First-principles data

| Crystal | Symmetry | Case | Functional | Remark | Result |
|---|---|---|---|---|---|
| Nb$_8$AsP$_7$ | No. 38 | phosphorus-site carbon (site 3 of 5), 1 in 14 | DFT (r2SCAN) | - | lattice parameter a 3.329 Å; b-axis length 6.680 Å; c-axis length 22.88 Å; mean dopant–neighbour distance over the 6 closest atoms 2.396 Å; lattice volume change on a per-atom basis -1.640 % |
| YAlSi (10$\bar{1}$0) | No. 189 | 12.1 Å film | DFT (LDA) | - | workfunction 3.29 eV |
| Na$_2$Li$_2$IrO$_4$ (001) | No. 12 | 12.0 Å film | DFT-PBEsol | - | electron affinity (EA) 2.57 eV |
| Ga$_2$Si$_2$O$_7$ | No. 12 | - | DFT-PBEsol | - | v$_t$ (polycrystal) 3.690 km s⁻¹; Debye temperature (elastic) 565.8 K |
| Au$_9$Sn (010) | No. 12 | 6.2 Å film | DFT-PBEsol | - | computed band gap 0.00 eV |
| zirconium disulfide | - | 2D sheet | DFT-PBEsol | - | valence band maximum below the vacuum level 6.38 eV |
| magnesium molybdate | No. 63 | neutral oxygen self-interstitial, 36-atom cell, from the pure elements | DFT (LDA) | doubtful: it includes the strain energy of another functional's geometry | formation energy 0.65 eV |
| SrCaIr$_2$In$_8$ | No. 25 | - | DFT (LDA) | - | ΔE$_f$ -0.41 eV per atom |
| TaPt$_2$Se$_3$Te$_3$ (010) | No. 8 | 5.8 Å film | DFT-PBEsol | - | density of states within about 0.2 eV of the Fermi energy 0.492 states/eV per atom |
| Pd$_6$ZnIn$_5$ (010) | No. 12 | 6.8 Å film | hybrid DFT (HSE06) | doubtful: the k-mesh, or the interpolation on it, may be too coarse | density of states within about 0.2 eV of the Fermi energy 0.310 states/eV per atom |
| V$_6$CrGe | No. 200 | neutral germanium antisite on the chromium site, 32-atom cell, from the pure elements | PET-OMat-S (machine-learned potential) | - | formation energy -1.47 eV |
| Ti$_5$Se$_4$ (110) | No. 87 | 20.3 Å film | HSE03 | doubtful: it includes the strain energy of another functional's geometry | E$_{surf}$ 0.54 J/m2 |
| Hf4ZrS9Se | P3m1 | neutral Hf interstitial, 60-atom cell | rVV10 | doubtful | M$_{tot}$ per cell 0.488 μB; largest atomic spin magnetic moment 0.036 μB |
| RbCrI$_3$ (100) | No. 12 | 20.4 Å film | DFT (r2SCAN) | - | largest atomic spin magnetic moment 3.854 μB |
| lutetium pyrogermanate | No. 12 | neutral vacancy on the lutetium sublattice, 33-atom cell, from the pure elements | DFT (LDA) | doubtful: it includes the strain energy of another functional's geometry | formation energy 15.33 eV |
| GaAlP2 | P3m1 | B substituting for Al (site 3 of 4), 1 in 16 | DFT (LDA) | doubtful: it includes the strain energy of another functional's geometry | ΔE$_{sub}$ 1.83 eV |
| RbNa$_2$Bi (010) | No. 59 | 10.8 Å film | HISS | - | electron affinity (EA) 2.30 eV |
| lead dioxide (110) | No. 12 | 8.8 Å film | DFT (r2SCAN) | - | valence band maximum below the vacuum level 7.07 eV |
| CoNi$_2$Cu$_2$Al$_5$ | No. 99 | - | optPBE-vdW | doubtful: it includes the strain energy of another functional's geometry | ΔE$_f$ -0.45 eV per atom |
| ScPb | No. 62 | - | hybrid DFT (HSE06) | - | computed band gap 0.00 eV |
| copper molybdate-III (001) | No. 2 | 17.4 Å film | DFT (LDA) | not the ground state; doubtful: the run may have ended in a false, metastable or unconverged electronic or spin state | magnetization M 0.00 μB per atom |
| CrFe4Rh | F-43m | neutral Fe-on-Rh antisite, 24-atom cell, from the pure elements | MACE-MPA-0 (machine-learned potential) | - | formation energy 0.53 eV |
| SrAgIn$_2$ (11$\bar{2}$0) | No. 166 | 7.0 Å film | DFT-PBEsol | - | E$_{surf}$ 0.75 J/m2 |
| Hf$_5$N$_4$ | No. 166 | hafnium-site zirconium (site 1 of 3), 1 in 20 | MS-B86bl | - | density of states within about 0.4 eV of the Fermi energy 0.413 states/eV per atom |